Calculated properties

A-La2O3, germanium-oxygen pair (Ge_La–O_i), charge 0, spin 1/2, about C1 symmetry, nucleus: La with 7 O at 2.37 to 2.67 Å, 2.63 Å from the atom with the most spin by hybrid DFT (HSE06) (remark: this charge is never the stable one; the isotropic part lacks core polarization) => ¹³⁹La Fermi contact hyperfine coupling -10.5 MHz, anisotropic HF constant b of ¹³⁹La (defined by A∥ = a + 2b) 1.11 MHz
diamond-cubic Ge, aluminum-sulfur pair (AlGe–SGe), total magnetization (μB): 0 for q = +1, 1 for q = 0 by DD-r2SCAN (remark: depends on the cell's size; such values missed their lab check) => emission FWHM at 0 K for electron capture in charge state +1 0.05 eV, PL band width W(0 K) for hole capture by the 0 state 0.06 eV
second transition state in the aqueous cleavage of the Si-C bond of Si(OH)F2-CH2SiH3 (a cluster model of SiC or SiCO) by OH⁻ with N(CH3)4⁺, 3 further explicit waters, etchant at 1 mol/L, its parts already together, associative path; at this point: Si-C breaks and H transfer by ωB97M-V/SMD//B3LYP-D4 => Wiberg bond order between the central Si and the leaving C 0.17, central Si atomic charge (IAO) 2.00 e, net atomic charge of the leaving C from IAO population analysis -1.20 e
m-ZrO2, substitutional iridium on the zirconium site (IrZr), charge -2, spin 1/2, about C1 symmetry, nucleus: Zr with 7 O at 2.06 to 2.29 Å and 1 Ir at 2.83 Å, 2.83 Å from the atom with the most spin by r2SCAN on HSE06 geometries (remark: hardly checked against measurements for such a metal; this charge is never the stable one; the isotropic part lacks core polarization; in a test radical the isotropic part was over 25% off the all-electron value) => anisotropic component (A∥ − A_iso)/2 of the ⁹¹Zr hyperfine tensor 0.43 MHz
clean Pt(111), ordered monolayer of the thiol C11H25NS (R-SH → RS* + ½ H2, R = 11-aminoundecyl) by optB88-vdW on rev-vdW-DF2 geometries (remark: this kind of calculation missed its lab check) => coverage Γ of lowest E per molecule (tested at 3.75, 4.28 and 5) 3.75 molecules/nm²
bixbyite In2O3, aluminum-aluminum pair (AlIn–AlIn), charge +1, spin 1/2, on the In site with 6 O at a mean 2.18 Å and the In site with 6 O at a mean 2.19 Å, about C1 symmetry, nucleus: Al with 6 O at 1.88 to 2.13 Å, part of the defect, 1.88 Å from the atom with the most spin by r2SCAN on HSE06 geometries => ²⁷Al CQ -6.33 MHz, atomic spin population (Voronoi partitioning) -0.010 electrons
bare rutile SnO2(110), ordered monolayer of the thiol C6H5F9S (R-SH → RS* + H*, R = 1H,1H,2H,2H-perfluorohexyl, H* on a surface anion), 2.33 molecules per nm², 1 per cell by optB88-vdW on rev-vdW-DF2 geometries (remark: this kind of calculation missed its lab check; sensitive to the slab's thickness; such changes were mostly too negative) => ΔWF upon coating (vacuum-level offset, band bending not included) -0.16 eV
gaseous AsMe2(OiPr), name: isopropoxydimethylarsine by ωB97M-V without VV10//ωB97X-D3(BJ) => dipole moment 0.62 D
clean Cu(111), C atom (bonded to 3 H and In; one of 2 alike) of intact adsorbed (3-dimethylaminopropyl)dimethylindium, adsorbate coverage of 1.14 per nm² by RPBE ΔSCF on r2SCAN+rVV10 geometries (remark: not checked against measurements; partly dissociated, with a bond stretched by over 18%; at best metastable, as a reacted form is lower) => core-level C 1s binding-energy shift (relative to C bonded to 3 H and In in gaseous InMe2(dmp), after adding the adsorbate-free surface's work function) -1.31 eV
transition state of the gas-phase reaction MoH2Cp2 + Si(NH2)(OSiH3)3 → MoH2(NH2)Cp + Si(OSiH3)3(cyclo[CHCHCHCHCH]), singlet path; second reactant: a molecular model of an amino group on oxide; surface modeled: silicon oxynitride by ωB97X-D3(BJ) (remark: another of the model's groups binds in the highest saddle, which may lie too low) => magnitude of the imaginary wavenumber 74 cm^-1, Mo–O bond length (additional bond between the reactants) 2.25 Å, Mo-O Mayer bond order (extra bond between the reactants) 0.32, sum of Hirshfeld atomic charges Σq over the fragment from reactant 1 0.17 e
tetragonal (P42/nmc) phase of HfO2 doped with Pr on 18.8% of cation sites, with 4.69% of the O sites vacant for charge compensation, fully relaxed Hf26Pr6O61 supercell, one special quasi-random structure by r2SCAN+rVV10 (remark: this method missed its lab check; the tetragonal cell is distorted, and is tetragonal only on average; nearer to cubic than to tetragonal) => orientationally averaged static dielectric constant, clamped cell 28.3, smallest principal component of the clamped static dielectric tensor 24.9, intermediate principal value of the clamped static dielectric tensor 26.3, highest principal static relative permittivity at constant strain 33.8
reaction TaCl5(NH3)(g) → TaCl4(NH3)(g) + Cl(g) by CCSD(T)//ωB97X-D3(BJ) (remark: not checked against measurements) => energy required to break the bond at T = 0 K 3.75 eV